First-principles data

hexagonal AlYCO (space group P63mc) / HSE06 / computed least direct gap 3.11 eV
orthorhombic Ca2GeO4 (space group Pnma) / HSE06 / computed least direct gap 5.56 eV
monoclinic V2In2O7 (space group C2/m) / HSE06 / computed least direct gap 2.52 eV / density 5.05 g/cm³ / energy above competing phases 17 meV/atom
triclinic RuSi4P4 (space group P1) / HSE06 / computed least direct gap 2.42 eV
triclinic (CH6N3)(C3H2O5N5)·H2O (space group P-1) / HSE06 / computed least direct gap 2.91 eV
A-site-ordered perovskite Sn4Cu3SrO12 / r2SCANh / computed least direct gap 2.89 eV / density 6.96 g/cm³ / energy above competing phases 7 meV/atom
orthorhombic SnGa4O7 (space group Pmn21) / HSE06 / computed least direct gap 4.25 eV / computed band gap with spin-orbit coupling 3.89 eV
K2Sr3Br8 (space group C2/m) / HSE06 / computed least direct gap 5.77 eV
tetragonal LiKTe (space group P4/nmm) / HSE06 / computed least direct gap 3.28 eV / computed band gap with spin-orbit coupling 3.01 eV
cubic antiperovskite AuRb3O / HSE06 / computed least direct gap 1.12 eV
Zr2CoCuSn2 (space group I-42d) / r2SCAN / computed least direct gap 0.77 eV / computed band gap with spin-orbit coupling 0.48 eV
orthorhombic SiS2 (space group Ibam) / HSE06 / computed least direct gap 4.21 eV
monoclinic GaMgAgSe3 (space group Cm) / HSE06 / computed least direct gap 1.36 eV / computed band gap with spin-orbit coupling 1.29 eV
antiperovskite SnCa3O / r2SCAN+rVV10 / computed least direct gap 0.11 eV
orthorhombic Pd2S3 (space group Pmmn) / HSE06 / computed least direct gap 1.19 eV / computed band gap with spin-orbit coupling 1.06 eV
tetragonal AlAsO4 (space group I-4) / HSE06 / computed least direct gap 6.61 eV
trigonal Mg3Se2S (space group P-3m1) / HSE06 / computed least direct gap 3.64 eV
rhombohedral SnPb3Te4 (space group R-3m) / HSE06 / computed least direct gap 0.89 eV
orthorhombic BaCl2 / HSE06 / computed least direct gap 6.35 eV
trigonal Bi2Mg2Ca (space group P-3m1) / HSE06 / computed least direct gap 1.13 eV
Pt2Bi2O7 pyrochlore / HSE06 / computed least direct gap 2.28 eV / density 10.95 g/cm³ / energy above competing phases -15 meV/atom
monoclinic Ba2S3 (space group C2/m) / HSE06 / computed least direct gap 2.80 eV
rhombohedral BaCsF3 (space group R3c) / HSE06 / computed least direct gap 7.71 eV / computed band gap with spin-orbit coupling 7.57 eV
Sr3Cu2Sc2O5S2 (space group I4/mmm) / r2SCANh / computed least direct gap 3.02 eV / density 4.84 g/cm³ / energy above competing phases 34 meV/atom [measured: band gap = 3.14 eV (undoped)]
tetragonal CoCu2Sr2O2S2 (space group I4/mmm) / HSEsol / computed least direct gap 2.67 eV / density 5.59 g/cm³ / energy above competing phases 2 meV/atom
La3NiAlS7 (space group P63) / HSE06 / computed least direct gap 3.08 eV
ZnSnF6 (space group Fm-3m) / r2SCAN / computed least direct gap 4.38 eV
MgAs2 (space group I4122) / HSE06 / computed least direct gap 1.49 eV / computed band gap with spin-orbit coupling 1.47 eV
rhombohedral Na2H5B (space group R3m) / HSE06 / computed least direct gap 4.79 eV
orthorhombic FeNaF3 (space group Cmcm) / r2SCAN+U / computed least direct gap 3.40 eV
ScInTe3 (space group Cmc21) / HSE06 / computed least direct gap 1.27 eV / computed band gap with spin-orbit coupling 0.86 eV
monoclinic MoZr2O6 (space group C2/m) / HSE06 / computed least direct gap 1.78 eV